First-principles data

Compound; Space group; Case; Theory; Energy relative to the R3m ordering [meV atom⁻¹]
Ca3Cu7MgZn; R-3m; R-3m order with 0% unlike pairs; PET-OMat-S (machine-learned potential); 5.773
Rb3NbSe3Te; Cc, no. 9; -; HSE06; 0.411